Formula & Case & Functional & Remark & Initial-state O 1s binding-energy shift (relative to its element's mean in the defect-free film) [eV] & Initial-state O 1s binding-energy shift (relative to the same atom without the defect) [eV] \\
\hline
a-InGaZnO4 at a low density of 5.24 g/cm³ & O atom (bonded to 1 In, 1 Ga and 1 Zn; 3.24 Å from the defect) at an O vacancy (charge 0; the missing O was bonded to 1 In, 1 Ga and 1 Zn; nearest metals Ga at 1.4 Å, Zn at 1.8 Å, In at 2.2 Å, Zn at 3.0 Å and In at 3.5 Å) & r²SCAN & not checked against measurements; a learned potential made the glass; with the core hole its sign may differ & -0.38 & -0.22 \\